DFT results

Q: What does hybrid DFT (HSE06) give for Ag2Al2S3Te (C2)?
A: The volume is 23 Å³/atom.

Task: estimate the SCAN result for chalcopyrite MgSiAs2 (I-42d).
Answer: volume 23 Å³/atom

Q: What does BEEF-vdW give for rhombohedral Rh2Li3 (#166) (at 4 GPa)?
A: The volume is 14 Å³/atom.

Task: estimate the DFT (r2SCAN) result for rhombohedral Cs4RbCuSb2 (#166).
Answer: volume 44 Å³/atom

Q: What does DFT (r2SCAN) give for hexagonal CaRh3Ge2 (#191) (-2% uniaxial strain along [0001])?
A: The volume is 17 Å³/atom.

Task: estimate the SevenNet-l3i5 (machine-learned potential) result for tetragonal Y3Si2C2 (#139).
Answer: volume 18 Å³/atom

Q: What does DFT-PBEsol give for Cd4ZnS5 (I-4m2) (-1.6% biaxial strain in the (001) plane)?
A: The volume is 23 Å³/atom.

Task: estimate the DFT (r2SCAN) result for orthorhombic Y5PAs4 (#71) (+1.6% biaxial strain in the (001) plane).
Answer: volume 25 Å³/atom